Simulation summary

Task: estimate the LC-ωPBE-D3(BJ)/SMD//B3LYP-D4 with no outer waters result for the aqueous conversion of [Fe(C5H7O2)(OH)(H2O)3]⁺ (octahedral, sextet, ligand bound by 2 carbonyl O) to [Fe(C5H7O2)(OH)(H2O)2]⁺ (trigonal bipyramidal, sextet, ligand bound by 2 carbonyl O) (balanced by liquid water; ligand, in any protonation state: acetylacetonate) (remark: not checked against measurements).
Answer: ΔG⦵ at 25 °C 3.6 kJ/mol

Q: What does LC-ωPBE-D3(BJ)/SMD//B3LYP-D4 with no outer waters give for the aqueous conversion of [Hg(NH2OH)(H2O)5]²⁺ (distorted octahedral, singlet, ligand bound by 1 amine N, protonated at O on N) to [Hg(NH2OH)(H2O)3]²⁺ (tetrahedral, singlet, ligand bound by 1 amine N, protonated at O on N) (balanced by liquid water; ligand, in any protonation state: hydroxylamine) (remark: not checked against measurements)?
A: The ΔG⦵ at 25 °C is -2.1 kJ/mol.

Task: estimate the PBE0-D3(BJ)/SMD//B3LYP-D4 with no outer waters result for the aqueous conversion of [CeF4(H2O)2]⁻ (distorted octahedral, doublet) to [CeF4(H2O)]⁻ (trigonal bipyramidal, doublet) (balanced by liquid water) (remark: not checked against measurements).
Answer: ΔG⦵ at 25 °C -9.2 kJ/mol

Q: What does r2SCAN-D4/SMD//B3LYP-D4 with no outer waters give for the aqueous conversion of [TiCl2(H2O)4]²⁺ (octahedral, singlet) to [TiCl2(H2O)5]²⁺ (pentagonal bipyramidal, singlet) (balanced by liquid water) (remark: not checked against measurements)?
A: The ΔG⦵ at 25 °C is 23.5 kJ/mol.

Q: What does LC-ωPBE-D3(BJ)/SMD//B3LYP-D4 with no outer waters give for the aqueous conversion of [TiO(C2H3O2)(OH)3(H2O)]²⁻ (distorted octahedral, singlet, ligand bound by 1 carboxyl O) to [Ti(C2H3O2)(OH)5]²⁻ (octahedral, singlet, ligand bound by 1 carboxyl O) (balanced by liquid water; ligand, in any protonation state: acetate) (remark: not checked against measurements)?
A: The ΔG⦵ at 25 °C is 9.6 kJ/mol.

Task: estimate the ωB97M-V/SMD//B3LYP-D4 with 12 explicit outer waters and a learned potential's vibrations result for the coordination change in water from six-coordinate octahedral [Ti(OH)$_4$(H$_2$O)$_2$] to five-coordinate trigonal bipyramidal [Ti(OH)$_4$(H$_2$O)] (both in the singlet state) (reaction balanced with liquid water) (remark: not checked against measurements; unsure by about 10 kJ/mol).
Answer: ΔG⦵ at 25 °C 0.0 kJ/mol

Task: estimate the PBE0-D3(BJ)/SMD//B3LYP-D4 with no outer waters result for the aqueous conversion of [In(H2PO4)2(H2O)4]⁺ (octahedral, singlet, ligand bound by 2 phosphoryl O, protonated at phosphoryl O ×4) to [In(H2PO4)2(H2O)3]⁺ (octahedral, singlet, ligand bound by 3 phosphoryl O, protonated at phosphoryl O ×4) (balanced by liquid water; ligand, in any protonation state: phosphate) (remark: not checked against measurements).
Answer: ΔG⦵ at 25 °C 15.6 kJ/mol

Task: estimate the ωB97M-V/SMD//B3LYP-D4 with no outer waters result for the aqueous conversion of [Bi(C6H5N3)(OH)(H2O)6]²⁺ (distorted dodecahedral, singlet, ligand bound by 1 ring N, protonated at ring N) to [Bi(C6H5N3)(OH)(H2O)4]²⁺ (pentagonal pyramidal, singlet, ligand bound by 1 ring N, protonated at ring N) (balanced by liquid water; ligand, in any protonation state: benzotriazole) (remark: not checked against measurements).
Answer: ΔG⦵ at 25 °C -21.2 kJ/mol

Q: What does ωB97M-V/SMD//B3LYP-D4 with 12 explicit outer waters and a learned potential's vibrations give for the aqueous conversion of [Mn(C3H4N2)(OH)(H2O)4]⁺ (octahedral, sextet, ligand bound by 1 ring N, protonated at ring N) to [Mn(C3H3N2)(H2O)5]⁺ (octahedral, sextet, ligand bound by 1 ring N) (balanced by liquid water; ligand, in any protonation state: imidazole) (remark: not checked against measurements; unsure by about 10 kJ/mol)?
A: The ΔG⦵ at 25 °C is 19.0 kJ/mol.

Task: estimate the ωB97M-V/SMD//B3LYP-D4 with 12 explicit outer waters and a learned potential's vibrations result for the aqueous conversion of [Cu(C3H6NO2)(H2O)] (T-shaped, singlet, ligand bound by 1 amine N and 1 carboxyl O) to [Cu(C3H6NO2)(H2O)3] (tetrahedral, singlet, ligand bound by 1 amine N) (balanced by liquid water; ligand, in any protonation state: L-alaninate) (remark: not checked against measurements; unsure by about 10 kJ/mol).
Answer: ΔG⦵ at 25 °C 6.0 kJ/mol

Task: estimate the LC-ωPBE-D3(BJ)/SMD//B3LYP-D4 with no outer waters result for the aqueous conversion of [Hf(C6H5O2)(OH)(H2O)5]²⁺ (dodecahedral, singlet, ligand bound by 1 phenolic O and 1 phenolic OH, protonated at coordinated phenolic O) to [Hf(C6H4O2)(H2O)6]²⁺ (dodecahedral, singlet, ligand bound by 2 phenolic O) (balanced by liquid water; ligand, in any protonation state: catecholate) (remark: not checked against measurements).
Answer: ΔG⦵ at 25 °C -8.2 kJ/mol

Task: estimate the r2SCAN-D4/SMD//B3LYP-D4 with no outer waters result for the aqueous conversion of [MoO2(C6H7O7)(OH)] (distorted octahedral, singlet, ligand bound by 1 alcohol O and 2 carboxyl O, protonated at carboxyl O ×3) to [MoO(C6H6O7)(OH)2] (octahedral, singlet, ligand bound by 1 alcohol O and 2 carboxyl O, protonated at carboxyl O ×2) (balanced by liquid water; ligand, in any protonation state: citrate) (remark: not checked against measurements).
Answer: ΔG⦵ at 25 °C -0.1 kJ/mol

Task: estimate the r2SCAN-D4/SMD//B3LYP-D4 with no outer waters result for the aqueous conversion of [Zn(CH2N5)(OH)(H2O)2] (distorted tetrahedral, singlet, ligand bound by 1 ring N) to [Zn(CH2N5)(OH)(H2O)3] (trigonal bipyramidal, singlet, ligand bound by 1 ring N) (balanced by liquid water; ligand, in any protonation state: 5-aminotetrazolate) (remark: not checked against measurements).
Answer: ΔG⦵ at 25 °C -0.3 kJ/mol

Task: estimate the LC-ωPBE-D3(BJ)/SMD//B3LYP-D4 with no outer waters result for the aqueous conversion of [Ga(CH3N5)(OH)2(H2O)3]⁺ (octahedral, singlet, ligand bound by 1 ring N, protonated at ring N) to [Ga(CH3N5)(OH)2(H2O)2]⁺ (trigonal bipyramidal, singlet, ligand bound by 1 ring N, protonated at ring N) (balanced by liquid water; ligand, in any protonation state: 5-aminotetrazolate) (remark: not checked against measurements).
Answer: ΔG⦵ at 25 °C -19.7 kJ/mol

Q: What does ωB97M-V/SMD//B3LYP-D4 with no outer waters give for the aqueous conversion of [In(CH5N)(H2O)5]³⁺ (octahedral, singlet, ligand bound by 1 amine N) to [In(CH5N)(H2O)6]³⁺ (pentagonal bipyramidal, singlet, ligand bound by 1 amine N) (balanced by liquid water; ligand, in any protonation state: methylamine) (remark: not checked against measurements)?
A: The ΔG⦵ at 25 °C is 11.6 kJ/mol.

Task: estimate the r2SCAN-D4/SMD//B3LYP-D4 with no outer waters result for the aqueous conversion of [TiCl(H2O)5]³⁺ (octahedral, singlet) to [TiCl(H2O)6]³⁺ (pentagonal bipyramidal, singlet) (reaction balanced with liquid water) (remark: not checked against measurements).
Answer: ΔG⦵ at 25 °C -2.0 kJ/mol

Task: estimate the ωB97M-V/SMD//B3LYP-D4 with 12 explicit outer waters and a learned potential's vibrations result for the aqueous conversion of [Pb(NO3)(H2O)4]⁺ (square pyramidal, singlet, ligand bound by 1 O) to [Pb(NO3)(H2O)4]⁺ (octahedral, singlet, ligand bound by 2 O) (ligand, in any protonation state: nitrate) (remark: not checked against measurements; unsure by about 10 kJ/mol).
Answer: ΔG⦵ at 25 °C 3.0 kJ/mol

Q: What does ωB97M-V/SMD//B3LYP-D4 with no outer waters give for the aqueous conversion of [Al(C4H2O4)(H2O)4]⁺ (octahedral, singlet, ligand bound by 2 carboxyl O) to [Al(C4H2O4)(H2O)5]⁺ (octahedral, singlet, ligand bound by 1 carboxyl O) (balanced by liquid water; ligand, in any protonation state: maleate) (remark: not checked against measurements)?
A: The ΔG⦵ at 25 °C is 10.9 kJ/mol.

Task: estimate the ωB97M-V/SMD//B3LYP-D4 with no outer waters result for the aqueous conversion of [Ga(C6H5N3)(OH)(H2O)4]²⁺ (octahedral, singlet, ligand bound by 1 ring N, protonated at ring N) to [Ga(C6H5N3)(OH)(H2O)3]²⁺ (trigonal bipyramidal, singlet, ligand bound by 1 ring N, protonated at ring N) (balanced by liquid water; ligand, in any protonation state: benzotriazole) (remark: not checked against measurements).
Answer: ΔG⦵ at 25 °C 18.8 kJ/mol

Task: estimate the r2SCAN-D4/SMD//B3LYP-D4 with no outer waters result for the aqueous conversion of [Ru(C2H3O2)2(H2O)4]⁺ (octahedral, doublet, ligand bound by 2 carboxyl O) to [Ru(C2H3O2)2(H2O)3]⁺ (octahedral, doublet, ligand bound by 3 carboxyl O) (balanced by liquid water; ligand, in any protonation state: acetate) (remark: not checked against measurements).
Answer: ΔG⦵ at 25 °C 11.2 kJ/mol

Q: What does r2SCAN-D4/SMD//B3LYP-D4 with no outer waters give for the aqueous conversion of [NiCl(OH)(H2O)4] (octahedral, triplet) to [NiCl(OH)(H2O)3] (square pyramidal, triplet) (reaction balanced with liquid water) (remark: not checked against measurements)?
A: The ΔG⦵ at 25 °C is 14.4 kJ/mol.

Task: estimate the r2SCAN-D4/SMD//B3LYP-D4 with no outer waters result for the aqueous conversion of [WO2(C2H4NO2)(OH)2]⁻ (distorted octahedral, singlet, ligand bound by 1 amine N and 1 carboxyl O) to [WO3(C2H4NO2)]⁻ (trigonal bipyramidal, singlet, ligand bound by 1 amine N and 1 carboxyl O) (balanced by liquid water; ligand, in any protonation state: glycinate) (remark: not checked against measurements).
Answer: ΔG⦵ at 25 °C 17.5 kJ/mol

Q: What does LC-ωPBE-D3(BJ)/SMD//B3LYP-D4 with no outer waters give for the aqueous conversion of [MoCl(OH)5]²⁻ (octahedral, triplet) to [MoOCl(OH)3]²⁻ (trigonal bipyramidal, triplet) (reaction balanced with liquid water) (remark: not checked against measurements)?
A: The ΔG⦵ at 25 °C is 20.9 kJ/mol.

Task: estimate the ωB97M-V/SMD//B3LYP-D4 with no outer waters result for the aqueous conversion of [Zn(CH2N5)(OH)(H2O)2] (distorted tetrahedral, singlet, ligand bound by 1 ring N) to [Zn(CH3N5)(OH)2(H2O)] (tetrahedral, singlet, ligand bound by 1 ring N, protonated at ring N) (balanced by liquid water; ligand, in any protonation state: 5-aminotetrazolate) (remark: not checked against measurements).
Answer: ΔG⦵ at 25 °C 15.3 kJ/mol

Q: What does PBE0-D3(BJ)/SMD//B3LYP-D4 with no outer waters give for the aqueous conversion of [Cu(SO3)(H2O)3] (square pyramidal, doublet, ligand bound by 2 O) to [Cu(SO3)(H2O)4] (trigonal bipyramidal, doublet, ligand bound by 1 S) (balanced by liquid water; ligand, in any protonation state: sulfite) (remark: not checked against measurements)?
A: The ΔG⦵ at 25 °C is 6.6 kJ/mol.

Task: estimate the r2SCAN-D4/SMD//B3LYP-D4 with no outer waters result for the aqueous conversion of [MoO3Cl2(H2O)]²⁻ (distorted octahedral, singlet) to [MoO2Cl2(OH)2]²⁻ (octahedral, singlet) (reaction balanced with liquid water) (remark: not checked against measurements).
Answer: ΔG⦵ at 25 °C -1.8 kJ/mol

Q: What does LC-ωPBE-D3(BJ)/SMD//B3LYP-D4 with no outer waters give for the aqueous conversion of [Co(C3H6NO3)(H2O)4]⁺ (octahedral, quartet, ligand bound by 1 amine N and 1 carboxyl O, protonated at alcohol O) to [Co(C3H6NO3)(H2O)3]⁺ (octahedral, quartet, ligand bound by 1 alcohol OH, 1 amine N and 1 carboxyl O, protonated at coordinated alcohol O) (balanced by liquid water; ligand, in any protonation state: L-serinate) (remark: not checked against measurements)?
A: The ΔG⦵ at 25 °C is -5.2 kJ/mol.